## unsupported 8-cation-layer Hf₀.₅Zr₀.₅O₂ (100) slab cleaved from the tetragonal P42/nmc phase, Miller indices referred to a 3.6 × 3.6 × 5.2 Å cell, alternating Hf and Zr planes, under -3% biaxial strain, clean surfaces
PBEsol on r²SCAN+rVV10 geometries results
remark: not checked against measurements; the film left that phase as it relaxed, and what it became depends on the search
absolute difference in E_vac between the top and bottom surfaces: 0.00 eV

## unsupported 5-cation-layer ZrO₂ (101) slab cleaved from the tetragonal P42/nmc phase, Miller indices refer to a 3.6 × 3.6 × 5.2 Å cell, 4 O per 45 Å² cell on each surface replaced by 2 F each
r²SCAN on r²SCAN+rVV10 geometries results
remark: not checked against measurements; it may have no barrier to the lower form; only metastable
absolute difference in E_vac between the top and bottom surfaces: 0.02 eV

## free-standing (100) AlN slab (bct, P42/mnm) comprising 6 cation layers, indexing cell 5.3 × 5.3 × 3.1 Å, surface cell 2×1, H₂O coverage per face: 2 per 33 Å²
r²SCAN on r²SCAN+rVV10 geometries results
remark: not checked against measurements; sensitive to the arrangement of H
absolute difference in E_vac between the top and bottom surfaces: 0.00 eV

## suspended 8-cation-layer-thick membrane cut parallel to the (100) plane of polar orthorhombic HfO₂ (Pmn2_1), H₂O adsorbed on both surfaces at 3 per 39 Å² each, indexed to lattice parameters 3.4, 5.1 and 3.8 Å
r²SCAN on r²SCAN+rVV10 geometries results
remark: not checked against measurements; sensitive to the arrangement of H
absolute difference in E_vac between the top and bottom surfaces: 0.00 eV